First-principles data

r2SCAN predicts that the (10-10) surface of PdRhSe3 in R-3 (3.7 Å film) has an average nearest-neighbor distance of 2.369 angstrom, a geometric slab thickness excluding atomic radii of 2.378 angstrom and a minimum interatomic distance of 2.301 angstrom.
r2SCAN predicts that the orthorhombic Ga2 Mg4 Sr1(100) surface in Cmmm, #65 (film 6.8 angstroms in thickness) has an average nearest-neighbor distance of 2.784 angstrom, a geometric slab thickness excluding atomic radii of 4.697 angstrom and a minimum interatomic distance of 2.476 angstrom.
r2SCAN gives the tetragonal Ca1 In3 Sc2(110) surface in P4/mmm, #123 (film 10.1 angstroms in thickness) an average nearest-neighbor distance of 3.089 angstrom, a geometric slab thickness excluding atomic radii of 8.407 angstrom and a minimum interatomic distance of 3.005 angstrom.
r2SCAN predicts that the trigonal Co1 Cu1 Ge2 Hf2(11-20) surface in P3m1, #156 (film 4.1 angstroms in thickness) has an average nearest-neighbor distance of 2.533 angstrom, a geometric slab thickness excluding atomic radii of 2.761 angstrom and a minimum interatomic distance of 2.496 angstrom.
PBEsol gives the cubic Se8 Si1 V4(001) surface in F-43m, #216 (film 10.0 angstroms in thickness) an average nearest-neighbor distance of 2.360 angstrom, a geometric slab thickness excluding atomic radii of 7.802 angstrom and a minimum interatomic distance of 2.330 angstrom.
r2SCAN gives the monoclinic Au7 Pd5(100) surface in C2/m, #12 (film 12.8 angstroms in thickness) an average nearest-neighbor distance of 2.802 angstrom, a geometric slab thickness excluding atomic radii of 11.30 angstrom and a minimum interatomic distance of 2.762 angstrom.
HSE06 predicts that the trigonal Li1 Lu1 S1 Te1(11-20) surface in P3m1, #156 (film 6.1 angstroms in thickness) has an average nearest-neighbor distance of 2.514 angstrom, a geometric slab thickness excluding atomic radii of 4.595 angstrom and a minimum interatomic distance of 2.320 angstrom.
HSE06 predicts that the (010) surface of In5P2As2Sb in Cm (4.3 Å film) has an average nearest-neighbor distance of 2.548 angstrom, a geometric slab thickness excluding atomic radii of 3.340 angstrom and a minimum interatomic distance of 2.488 angstrom.